Calculated properties

| crystal | symmetry | functional | shortest center-to-vertex distance in the Ta coordination polyhedron [Å] | d<sub>max</sub> from Ta to its first coordination shell [Å] |
|---|---|---|---|---|
| LaYTa2O8 | P2 | r²SCAN | 1.864 | 2.228 |
| intermetallic TaAu<sub>5</sub> | C2/m, monoclinic | r²SCAN | 2.822 | 3.090 |